First-principles data

At the ωB97M-V/SMD//B3LYP-D4 level, the aqueous cleavage of the Si-O bond of Si(OH)2F-OSi(OH)3 (a cluster model of SiO2) by H3PO4 (1 further explicit water, etchant at 1 mol/L, associative path) (remark: this method missed its lab check) shows a gas-phase ΔE_el part of the activation Gibbs energy at 25 °C of -38.9 kJ/mol, a ΔΔG‡_solv (continuum model, 25 °C) of 16.4 kJ/mol, a ZPE correction to the activation free energy at 25 °C of 13.3 kJ/mol, a finite-temperature enthalpy correction to the Gibbs free energy barrier (without ZPVE) at 25 °C of -4.6 kJ/mol and an entropy correction (-TΔS) to the Gibbs activation energy at 25 °C of 64.8 kJ/mol.

At the DD-PBE0 on HSE06 geometries level, a S_Si-Ga_Si pair in diamond cubic Si (No. 227) (charge 0, spin 1/2, about C3v symmetry, nucleus: Si with 4 Si at 2.36 Å, 5.88 Å from the atom with the most spin, mean of 3 alike) (remark: probably depends on the cell's size) shows a local spin population from Voronoi analysis of 0.005 electrons.

At the rev-vdW-DF2 with spin-orbit coupling level, a 3-layer stack of α-In2Se3-type In2S3 (fourfold side down) in AbBcA BcCaB CaAbC stacking (sites lettered from the bottom, anions in capitals) (remark: not checked against measurements; rough, as the gap is nearly or fully closed) shows a valence band edge position E_V relative to E_vac above the slab (at 0.29 of the path from Γ to M) of -7.190 eV, a layer 1 contribution to the VBM (layers counted from the bottom) of 0.00 %, a layer 2 contribution to the VBM (layers counted from the bottom) of 0.00 %, a layer 3 contribution to the VBM (layers counted from the bottom) of 100 %, a conduction band minimum at 0.11 of the way along Γ–K relative to the top vacuum level of -7.231 eV and a layer 1 contribution to the CBM (layers counted from the bottom) of 1 %.

At the HISS level, a P_Si-C_O pair in α-quartz SiO2 (No. 154) (μ_tot(q = +3) = 0 μB, μ_tot(q = +2) = 1 μB) (remark: one charge is never the lowest (negative U); the pair isn't bound at some charges; an unsure charge correction; such values missed their lab check) shows an E_em for electron capture at q = +3 (vertical, if radiative) of 4.04 eV and a Franck-Condon photoionization energy for hole release from charge +3 of 4.93 eV.

According to GGA-PBEsol, the band of the wag of CH2 bonded to C and three Mo (one mode per cell) at the reacting site before the step Et* + H* → C2H6 (earlier: C2H6 dissociates at a bond to H) on clean Mo(110) (computational cell 1.1 nm² in area) (remark: not checked against measurements) has an infrared band strength per cell for out-of-plane polarisation of 1.2 km/mol.

According to optB88-vdW//rev-vdW-DF2, (CH3)2NNH2* dissociation to CH3N(CH2)NH2* + H* on CH2CHCH2/Ir(111) with 2.9 CH2CHCH2 species/nm² (slab area 1.03 × 10⁻¹⁴ cm² per cell) (remark: the same calculation in rev-vdW-DF2 missed its lab check on clean surfaces' barriers; the layer rearranges into a higher form than its reference, and a lower one may exist) has an E_a from the adsorbed reactant of 0.68 eV and a transition-state destabilization relative to the clean surface, both energies referenced to the gas (positive = less stable) of 0.65 eV.

According to GGA-PBEsol, Al substituting for Mo at the coincidence interface of tetragonal MoSi2(110) with Ti(0001) (A = 0.71 nm² per solute, coincidence lattice of 4:9 surface meshes, azimuthal rotation 0.1°, Ti strained by 2.8% and 2.5%) (remark: not checked against measurements; an idealized interface, with no sites tried inside the Ti) has a minimum segregation energy over all sites, relative to a substitutional site in bulk MoSi2 (negative if bound) of -2.40 eV.

At the harmonic transition-state theory on r²SCAN+rVV10//rev-vdW-DF2 level, the reaction Ru(C2H5)Cp(CO)2* + O* → Ru(C2H4)Cp(CO)2* + OH* on Ru(0001) (remark: the same calculation in rev-vdW-DF2 missed its lab check on barriers; a ligand is bound by another atom than usual; an adsorbate's ring lies on the surface, and has nearly left its metal) shows a log₁₀(k_−1/s⁻¹), reverse step, per site with θ = 1 for each reacting adsorbate, T = 300 °C of -9.7.

According to HSE06, Be on Si's site next to P on C's site in 4H-SiC (P63mc) (in its lowest form at each charge) (remark: not checked against measurements) has a V_rel (q = 0) of 7.8 Å^3, a slope of the defect formation energy versus biaxial strain in the (001) plane (tensile positive) for charge state 0 of -165 meV/%, a strain sensitivity of the defect formation energy under [100] uniaxial tensile stress, signed minimum over orientations (q = 0) of -119 meV/% and a dE_f/dε for uniaxial stress ∥ [100] (ε > 0 in tension, q = 0, max. over orientations) of -38 meV/%.

At the harmonic transition-state theory on RPBE//rev-vdW-DF2 level, CH3CH2OH(ads) → CH3CH2O(ads) + H(ads) on MeCp-covered Rh(111) (1.9 MeCp/nm²) (slab area 1.57 × 10⁻¹⁴ cm² per cell) shows a log₁₀(k_−1/s⁻¹), reverse step, per site with θ = 1 for each reacting adsorbate, T = 300 °C of 9.7.

According to DD-PBE0 on HSE06 geometries, a Zr_Hf center in hafnium oxide (HfO2) (No. 29) (charge -1, spin 1/2, about C1 symmetry, nucleus: Hf with 7 O at 2.05 to 2.23 Å, 3.39 Å from the atom with the most spin) (remark: the electron may be partly the host's own) has a local spin population from Voronoi analysis of 0.031 electrons.

At the HSE06 on r²SCAN geometries level, an O atom (bonded to 1 In and 3 Zn; 3.77 Å from the defect) at an O vacancy (charge +2; the missing O was bonded to 2 In and 2 Zn; nearest metals Zn at 2.2 Å, Zn at 2.2 Å, Ga at 2.7 Å, In at 2.8 Å and In at 2.9 Å) in amorphous In-Ga-Zn oxide (In:Ga:Zn = 1:1:4) (remark: such values missed their lab check; a learned potential made the glass) shows a ¹⁷O QCC (C_Q) of 2.91 MHz.

At the ωB97X-D3(BJ) level, the gas-phase protolysis Sc(Me-amd)Cp2 + HCOOH → Sc(HCOO)Cp2 + HMe-amd (HMe-amd: N,N'-dimethylacetamidine, Me-amd: N,N'-dimethylacetamidinate) shows an entropy change of the reaction at 298 K and 1 bar of -0.2 J/(mol K) and a zero-point vibrational energy contribution to the heat of reaction of 4.7 kJ/mol.

At the detailed balance with unit sticking on RPBE//rev-vdW-DF2 level, MoOI2/MoSi2(110) (tetragonal phase, Mo/Si-terminated) (remark: the same calculation in rev-vdW-DF2 missed its lab check on binding energies) shows a common logarithm of the desorption rate coefficient k_des in s⁻¹ at 200 °C of -14.6, a common logarithm of the desorption rate coefficient k_des in s⁻¹ at 300 °C of -8.6 and a common logarithm of the desorption rate coefficient k_des in s⁻¹ at 400 °C of -4.4.

At the r²SCAN+rVV10 level, a surface Ni atom (bonded to 9 Ni, and to Cl and Mo of the adsorbate; 0.1 Å above the adsorbate-free surface's top heavy atom; one of 2 alike) beside the adsorbed product of the step MoCl5 → MoCl4* + Cl* on clean Ni(111) (adsorption density 1.20 nm⁻²) (remark: the product may have lower forms) shows a shortest Ni–Ni bond length of 2.44 angstrom, a longest Ni–Ni bond length of 2.55 angstrom, a Ni–Cl(ads) bond length of 2.30 angstrom and a Ni–Mo(ads) bond length of 2.78 angstrom.

At the r²SCAN level, a Pt_In center in zinc-blende InP (No. 216) (μ_tot(q = +1) = 2 μB, μ_tot(q = 0) = 3 μB) (remark: the spin is unsure; from an extrapolated curve; such barriers missed their lab check, and real ones can be far lower) shows a height of the crossing point above the initial-state minimum in the configuration coordinate diagram, hole capture at q = 0 of 0.05 eV.

At the HISS level, P on S's site in zinc-blende ZnS (F-43m) (net spin 0 μB at charge +3 and 1 μB at charge +2) (remark: it has rearranged away from the named sites; a lower electronic state was found; one charge is never the lowest (negative U); one vibration describes it poorly; such barriers missed their lab check, and real ones can be far lower) shows an E_b (Marcus), electron capture, q = +3 of 0.36 eV, a height of the crossing point above the initial-state minimum in the configuration coordinate diagram, hole capture at q = +2 of 0.63 eV and a Marcus barrier for hole capture in charge state +2 of 0.33 eV.

According to r²SCAN+rVV10, an N atom (in C6H18N3Sn; bonded to 2 C and Sn, and to Zn of the surface; one of 2 alike) of the adsorbed product of the step Sn(NMe2)4 → Sn(NMe2)3* + NMe2* on bare wurtzite ZnO(10-10) surface (adsorption density 0.75 nm⁻²) (remark: the product may have lower forms) has a shortest N–C bond of 1.47 angstrom, a longest N-C bond distance of 1.48 angstrom, a bonded N–Sn distance of 2.21 angstrom, an interatomic distance of the N-Zn bond (adsorbate to substrate) of 2.05 angstrom and a height relative to the topmost heavy atom of the surface before adsorption of 1.7 angstrom.

According to r²SCAN, a near-interface N DB (backed by 2 Si) in the SiO2/Si3N4 stack (4.9 Å into the amorphous Si3N4 from interface 1, total charge +1, reaction: N-H → bare N + H on a nearby anion) (remark: one path at one site in one model; not checked against measurements) has an energy of the transition state relative to the neutral passivated site alone and a hole at the valence edge of amorphous Si3N4 of 2.41 eV.

At the r²SCAN+rVV10 level, hydroxyl-covered MgO(111) with a starting bridging OH coverage of 13.1 nm⁻², after HCl adsorption to 6.6 nm⁻² (periodic surface cell, 0.92 nm² in area) (remark: a rebuilt layer, which a real surface needn't reach) shows a pre-modification mean Bader charge, lifted surface Mg bonded to 2 added Cl of 1.75 e, a mean Bader charge of lifted surface Mg bonded to 2 Cl from the added atoms, after modification of 1.75 e, a mean bond length before surface treatment for the retained back bonds to oxygen of a lifted surface magnesium atom binding 2 added Cl of 2.015 angstrom and a ⟨d(Mg–O)⟩ after modification (unbroken back bonds, lifted surface Mg bound to 2 added Cl) of 1.986 angstrom.

According to LC-ωPBE-D3(BJ)/SMD//B3LYP-D4, the aqueous cleavage of the Ge-Si bond of GeH2(SiH3)-SiH3 (a cluster model of SiGe) by water (no further explicit waters, etchant at 1 mol/L, direct path with no adduct) (remark: this method missed its lab check; ωB97M-V's barriers for Ge and SiGe are far above those from measured etch rates) has a Δ‡G at 25 °C (greatest increase from the reactants or any preceding local minimum) of 232.1 kJ/mol and a log10 k (Eyring, per bond, k in s⁻¹, 25 °C, pure water) of -27.9.

According to DD-PBE0 on HSE06 geometries, a La_Al-Ge_Al pair in corundum (Al2O3) (charge 0, spin 1/2, about C1 symmetry, nucleus: Ge with 6 O at 1.94 to 2.15 Å, part of the defect and with the most spin) (remark: this charge is never the stable one) has a ⁷³Ge quadrupolar coupling constant of 19.7 MHz and a local spin population from Voronoi analysis of 0.408 electrons.

At the RPBE//rev-vdW-DF2 level, the reaction CH3CH(CH2)CH3* → CH3C(CH2)CH3* + H* on Al-terminated θ-CuAl2(001) precovered with 2.7 (Cp) per nm² (slab area 1.83 × 10⁻¹⁴ cm² per cell) (remark: the layer rearranges into a higher form than its reference, and a lower one may exist) shows an E_a from the adsorbed reactant of 1.42 eV and an activation energy of the reverse reaction from the separately adsorbed products of 1.65 eV.

At the r²SCAN+rVV10 level, the reaction Si-H + HCl → Si-Cl + H2 of one molecule with one Si-H bond in hydrogenated amorphous silicon (a-Si:H) containing 10% hydrogen (H12Si108 supercell) (at one 1.5 Å bond picked as typical, with the attacked Si bonded to H at 1.50, Si at 2.38, Si at 2.39 and Si at 2.41 Å, and the leaving H to 1 Si, before the molecule comes) (remark: a learned potential made the glass) shows a Bader effective charge of the Si being attacked of 0.58 e and a Bader charge on the leaving H atom of -0.64 e.

According to HSE06, substitutional N on the Si site with added H near the Si4O5N2/Si(001) interface (z = 2.1 Å into Si, with z = 0 at interface 1) (remark: one site in one model; the defect moves or rebonds away from this site; its rebonding leaves an atom further out short of a bond; its depth differs with its charge) has a total spin magnetization in charge state -1 of 1 μB and a largest atomic Hirshfeld spin population, on Si, charge state -1 of 0.20 μB.

At the PBEsol on r²SCAN geometries level, an Bi atom occupying an Zr site in amorphous ZrB2 (mean of the per-site values) (remark: not checked against measurements; a learned potential made the glass) shows a substitutional energy with respect to bulk bismuth and bulk zirconium of 4.60 eV.

According to HSE06, the N_O substitutional defect near the Al2O3/Al0.25Ga0.75N(0001) interface (1.0 Å inside the amorphous Al2O3 from interface 1, where it meets the Ga face (0001) of Al0.25Ga0.75N, site with bonds to 2 Al and 1 Ga) (remark: one site in one model) has a total spin magnetization in charge state -1 of 0.00 μB, a distance from the N atom to its nearest bonded neighbor, Al, in the -1 charge state of 1.818 angstrom and an atomic charge of N in the intrinsic atomic orbital basis, charge state -1 of -1.07 e.

According to r²SCAN, interstitial H in amorphous In-Al-Zn oxide (In:Al:Zn = 3:1:2) (154-atom sample no. 5) (remark: a learned potential made the glass; not checked against measurements; the RPA puts such levels lower in energy; the trap may ionise in a larger cell) has an energy of the conduction band minimum relative to the (+1/-1) transition level, between each charge state's most favourable site of -0.83 eV.

At the LAK on r²SCAN geometries level, an O atom (bonded to 2 In and 2 Zn; 3.53 Å from the defect) at an O vacancy holding one H (charge +1; as H on metal; the missing O was bonded to 2 Ga and 1 Zn; nearest metals Ga at 1.7 Å, Zn at 2.1 Å, Ga at 2.8 Å, Zn at 2.9 Å and In at 3.4 Å) in In-Ga-Zn oxide (amorphous, 2:1:2 metal atomic ratio) (remark: such values missed their lab check; a learned potential made the glass; includes a lasting rearrangement of the glass) shows a ¹⁷O QCC (C_Q) of 3.81 MHz.

According to binary-encounter-Bethe (BEB) theory on G0W0 levels//ωB97X-D3(BJ), gaseous FeI(CO)2 (name: dicarbonyliodoiron) (remark: not checked against measurements) has a maximum total electron-impact ionization cross section of 15.1 Å² and an incident electron energy at maximum ionization cross section of 78 eV.

According to ωB97M-V/SMD//B3LYP-D4, the aqueous acid hydrolysis with H3O⁺ of the Sn–O bond of SnF3–OSi(OH)3 (cluster model of Sn silicate) (extra explicit H2O: 3, etchant: 1 mol/L, reaction type: hydrolysis) (remark: this method missed its lab check; the metal has fewer neighbors than in many solids, so may react far more easily than its film; the metal may hold too few waters; ωB97M-V's barriers on metals are below measured ones; forms with a further bridge, which can be much lower, were left out) has a Δ‡G at 25 °C (greatest increase from the reactants or any preceding local minimum) of 46.7 kJ/mol and a log10(k_Eyring/s⁻¹) per bond at 25 °C with 1 mol/L etchant of 4.6.

According to r²SCAN, a Re_Ti center in titanium silicide (TiSi) (No. 62) (element-rich limits at μ_i = μ_i(pure element) or where a vacancy formation energy reaches zero, other compounds neglected) (remark: not checked against measurements) has a dissolution energy of Re from bulk Re (Ti-rich) of 1.80 eV and a dissolution energy of Re from bulk Re (Si-rich) of 0.19 eV.